DFT results

Ru3Sn7 (Im-3m), In substituting for Sn (4-fold site), 7.14% In by r2SCAN (remark: doubtful: the k-mesh, or the interpolation on it, may be too coarse) -> per-atom volume change ΔV/V$_0$ 0.072 %
α-Ga2O3 (R-3c), (0001) surface, 6.7 Å film by HSE06@PBE -> calculated VBM–CBM gap 4.73 eV; vs observed: bulk Ga2O3 (α, corundum, R-3c): band gap = 5.1 eV
Hf2Ta2SSe7 (P3m1), Nb substituting for Ta (next to 3 S and 3 Se), 1 in 6 by rev-vdW-DF2 -> density of states within about 0.4 eV of the Fermi energy 0.368 states/eV per atom
Ti-Ru-Cu compound Ti$_6$RuCu$_5$ (Cmm2) by r2SCAN -> atomic volume 14.3 Å³/atom
Fe-Ni compound Fe$_7$Ni (I4/mmm), neutral Ni-on-Fe antisite (site 2 of 3), 32-atom simulation cell by r2SCAN -> density of states within about 0.4 eV of the Fermi energy 0.571 states/eV per atom, spin polarization near the Fermi level -54.27 %, total spin magnetic moment of the cell 78.58 Bohr magnetons, maximum local spin moment 2.976 Bohr magnetons
Fe-Co-Ga compound FeCo$_4$Ga$_5$ (P4/mmm) by HSE06 (remark: doubtful: it includes the strain energy of another functional's geometry) -> formation energy from the elements 0.00 eV per atom
Na$_5$HCl$_4$ (R$\bar{3}$m) by PBEsol -> hole effective mass m$_h$* harmonically averaged over directions 2.572 mₑ, G$_{VRH}$ 13.67 GPa, polycrystalline Young's modulus (Hill) 34.56 GPa, C11 40.23 GPa, C12 17.20 GPa
Ag-Al compound Ag$_2$Al (P4/nmm) by EAM (force field) -> atomic volume 16.8 Å³/atom
BiSb$_5$Se$_6$Te$_3$ (P1), neutral Sb vacancy (site 1 of 5), 30-atom simulation cell by r²SCAN+D3(BJ) -> average outward displacement of the defect's nearest neighbors 0.053 angstrom, largest displacement magnitude among host-lattice atoms 0.325 angstrom
strontium gold phosphide (SrAuP) (P2$_1$3), (001) face, slab thickness = 9.8 Å by r2SCAN -> ionization potential (IP) 3.77 eV
Sr-Ni-Al compound SrNiAl$_2$ (R3m), (11$\bar{2}$0) face, slab thickness = 8.4 Å by vdW-DF3-opt1 -> workfunction 3.58 eV
Pd-Sn compound Pd$_5$Sn (C2/m), (100) face, slab thickness = 12.4 Å by HSE12 -> calculated VBM–CBM gap 0.00 eV